First-principles data

splitting of surface-bound N(CH3)2 into adsorbed CH3NCH2 and one hydrogen adatom on the silicon-terminated (10-12) face of NbSi2 precovered with 5.9 carbon atoms per square nanometer, simulation cell of 1.53 nm² in the surface plane by optB88-vdW//rev-vdW-DF2 (remark: the same calculation in rev-vdW-DF2 missed its lab check on clean surfaces' barriers; the surface itself rearranges; the layer rearranges into a lower form than its reference; the layer has a lower arrangement that the search missed; counts from the reactant's rearranged layer; the top may be too high, as its layer is in a higher form than the reactant's; the search may have missed a lower arrangement of the layer; the layer is metastable; a lower path, on which other bonds change too, may exist; the barrier may be too low, as DFT didn't follow the whole path) → transition-state energy relative to the adsorbed reactant 1.35 eV
Ru in P63/mmc, randomly placed F atoms on Ru sites, 3.1 per 100 lattice sites by PBEsol (remark: many defects may have changed form on relaxing) → electronic density of states at the Fermi energy, N(E_F) 0.82 states/(eV atom)
amorphous In-Ga oxide (In:Ga = 1:1), O atom (bonded to 4 In at 2.12 to 2.33 Å), defect-free, quenched sample 6 by r2SCAN with semicore states (remark: such values missed their lab check; a learned potential made the glass) → ¹⁷O QCC (C_Q) 0.60 MHz
bare Ni(111) surface, reaction SiMe3(NMe2) → SiMe3* + NMe2* (dissociative adsorption), 0.83 nm² slab cell by r2SCAN+rVV10 (remark: this method missed its lab check on barriers; a lower path may exist; other bonds change too; the saddle covers only part of the step; the saddle may be that of another motion) → energy barrier measured from the adsorbed state 0.97 eV, transition state energy with respect to the isolated reactants -0.21 eV, activation energy of the reverse reaction 1.04 eV, overall energy barrier (largest rise from any state to a later one) 0.97 eV
splitting of surface-bound SiH2Cl2 into adsorbed SiH2Cl and one chlorine adatom on the silicon-terminated (10-12) face of TaSi2 precovered with 6.5 iodine atoms per square nanometer, simulation cell of 1.53 nm² in the surface plane by r2SCAN+rVV10//rev-vdW-DF2 (remark: the same calculation in rev-vdW-DF2 missed its lab check on clean surfaces' barriers; the layer rearranges into a higher form than its reference, and a lower one may exist; the search may have missed a lower arrangement of the layer) → saddle-point energy with respect to the gaseous reactant 1.84 eV
aqueous cleavage of the Ge-Ge bond of Ge(OGeH3)(GeH3)2-GeH3 (a cluster model of germanium under its native oxide) by F⁻, direct mechanism with no adduct intermediate, 3 additional explicit waters, etchant concentration 1 mol/L by ωB97M-V/SMD//B3LYP-D4 (remark: this method missed its lab check; ωB97M-V's barriers for Ge and SiGe are far above those from measured etch rates) → free energy of activation ΔG_act (25 °C, max. rise from reactants or any prior minimum) 133.7 kJ/mol, log₁₀(k_TST/s⁻¹) per bond (25 °C, [etchant] = 1 M) -10.6, log_10 of the per-bond second-order Eyring rate constant (M⁻¹ s⁻¹) at 25 °C in the dilute limit -10.6
periclase (MgO), Na_Mg–v_O complex, charge 0, spin 1/2, about C4v symmetry, nucleus: O with 6 Mg at 2.09 to 2.11 Å, 4.66 Å from the atom with the most spin, mean of 4 alike by r2SCAN on HSE06 geometries (remark: in a test radical the isotropic part was over 25% off the all-electron value) → ¹⁷O isotropic hyperfine coupling constant -1.40 MHz, electron–nuclear dipolar coupling constant T for ¹⁷O (A∥ = A_iso + 2T) -0.17 MHz
α-cristobalite SiO2(101) surface with 4.9 single silanol groups/nm², reaction La-O-H* + Sn(NMe2)4 → La-O-Sn(NMe2)3* + HNMe2 (next cycle's ligand exchange; following O-H* + LaCp3 → O-La(C5H5)2* + CpH and then O-La(C5H5)2* + H2O → O-La(C5H5)(OH)* + CpH and then O-La(C5H5)(OH)* + H2O → O-La(OH)2* + CpH; the grafted La is bonded to two O and two OH of the surface), periodic cell with a 1.63 nm² cross section by HSE06-D3(BJ)//r2SCAN+rVV10 (remark: not checked against measurements; the reference surface relaxed to a lower form; the starting fragment isn't quite the equation's) → pre-reaction adsorption energy (negative = energetically favorable) -1.79 eV, reaction energy from separated reactants to separated products -1.28 eV, reaction energy from isolated reactants to adsorbed products (before desorption) -2.06 eV, desorption energy of the gas-phase product 0.78 eV